First-principles data

* amorphous Ga2O3, Ga atom (neighbours O at 1.81, 1.85, 1.91 and 1.92 Å; nearest metal Ga at 2.91 Å; 3.85 Å from the defect) at an O vacancy (charge +2; the missing O was bonded to 3 Ga; nearest metals Ga at 1.9 Å, Ga at 2.4 Å, Ga at 2.7 Å, Ga at 3.0 Å and Ga at 3.2 Å): HSE06 on r2SCAN geometries (remark: such values missed their lab check; a learned potential made the glass) quadrupole coupling C_Q of ⁷¹Ga 27.5 MHz, field-gradient asymmetry η 0.57
* α-cristobalite SiO2(101) with 4.9 single silanols per nm², band of the bend of OH bonded to Si and Ta (mixed with the Si-O stretch of OH bonded to Si and Ta; motion of the slab's own bonds; one mode per cell) at the reacting site before the step Ta-O-H* + HfCl4 → Ta-O-HfCl3* + HCl (earlier: TaCl5 binds at O-H and loses Cl as HCl, then H2O replaces the grafted group's Cl with OH, releasing HCl (four times)), 1.6 nm² cell: PBEsol (remark: not checked against measurements) infrared intensity (per cell, field normal to the surface) 0.1 km/mol